crystal, system, theory, remark, "O K-edge XAS centroid (528–548 eV, 1 eV broadening, calibrated to the measured ZnO peak, averaged over the 3 O sites bonded to 4 In) [eV]", "site-averaged O K-edge NEXAFS centroid for the 9 atoms with a first coordination shell of 1 In and 2 Ga (528–548 eV window, 1 eV broadening, calibrated to the experimental peak position of ZnO) [eV]", "site-averaged O K-edge onset shift ΔE_onset (38 sites, relative to the same atom in the defect-free cell) [eV]", O K-edge XANES onset shift vs. the same atom without the defect (min of 38 sites) [eV], "shift of the O K-edge absorption threshold with respect to the same atom in the absence of the defect, maximum across 38 sites [eV]", 1σ scatter of the energy shift of the O K-edge XAS onset over 38 sites [eV]
amorphous indium-gallium oxide (1:1 In:Ga), O atom (of those within 4 Å) whose 1s level changes most at an O vacancy (charge +2), r2SCAN with half a core hole, such values missed their lab check; a learned potential made the glass; some sites aren't minima in HSE06; some sites include a lasting rearrangement of the glass, 538.33, 539.16, -0.05, -1.17, 0.78, 0.50